{"formula": "HF/Si(100) at a coverage of 3.4 HF per nm² (starting from the clean p(2×2) buckled-dimer surface)", "case": "recoil ejection of SiF from the surface, SiF with 3 Si-Si bonds to the surface given 8.667 eV of translational energy straight out along the normal, its Si starting 1.51 Å under the highest atom, single run in a 1.18 nm² cell at 0 K", "xc": "r2SCAN molecular dynamics", "restoring force on SiF at 100.3 fs [eV/Å]": 0.88, "restoring force on SiF at 127.3 fs [eV/Å]": 0.51, "restoring force on SiF at 158.8 fs [eV/Å]": 0.28}